DFT results

[r²SCAN] rock-salt ScN (Fm-3m), +3% uniaxial strain along [111]: total energy per atom referenced to zero strain = 13.40 meV/atom, longitudinal stress in uniaxial tension (+) or compression (−) = 12.64 GPa
[HSE06] Si7C (Pmm2), -2.4% uniaxial strain along [100], other dimensions held: total energy per atom referenced to zero strain = 5.175 meV/atom, longitudinal stress in uniaxial tension (+) or compression (−) = -4.163 GPa
[LDA] HfTi3Si2C6 (P3m1), +0.75% biaxial strain in the (0001) plane: total energy per atom referenced to zero strain = 1.352 meV/atom, mean in-plane stress (negative in compression) = 2.454 GPa
[r²SCAN] zinc-blende BP, -1% biaxial strain in the (110) plane: total energy per atom referenced to zero strain = 3.495 meV/atom, mean in-plane stress (negative in compression) = -4.699 GPa